Computed values

## Rh$_{3}$Ag overlayer on Ir(111)
VASP (RPBE) results
ε$_{d}$ − E$_{F}$: -1.64 eV
lowest second-layer exchange energy: 0.20 eV
η$_{ORR}$: 1.27 V
hydrogen overpotential: 0.29 V
dissolution potential: 0.62 V

## Au3Ni/Re(0001) at +0.5% strain, 400 °C
RPBE results
ε$_{d}$ − E$_{F}$: -3.81 eV
lowest second-layer exchange energy: 0.35 eV
E$_{ad}$ of CO: -1.06 eV

## Pt(111)-supported Cu$_{3}$Pd with an intermediate palladium layer (strain −1%, temperature 150 °C)
Our DFT code (PBE) results
ε$_{d}$ − E$_{F}$: -1.73 eV
lowest second-layer exchange energy: -0.41 eV
E$_{ad}$ of CO: -1.57 eV
C–O stretch frequency of on-top CO: 2054 cm^-1

## Ir(111) with a surface layer of Au$_{3}$Pd (T = 90 °C, strain = +0.8%)
Our DFT code (PBE) results
ε$_{d}$ − E$_{F}$: -3.61 eV
lowest second-layer exchange energy: 0.83 eV
ν(M–CO) of atop CO: 414 cm^-1
CO coverage θ: 0.25 ML